DFT results

[GGA-PBEsol] Fe2Si3Ge5As3P5 in P1: conduction-band effective mass = 0.33 m0
[HSE] HfZrAsP in P-6m2: density of electronic states g(E) within roughly 0.2 eV on either side of the Fermi level = 0.220 states/eV per atom
[TM] Ca2Pt3Cu in R-3m: density of electronic states g(E) within roughly 0.4 eV on either side of the Fermi level = 0.505 states/eV per atom
[HSE] Zr8Au in I4/mmm (remark: doubtful: it includes the strain energy of another functional's geometry): formation enthalpy = 0.0 eV/atom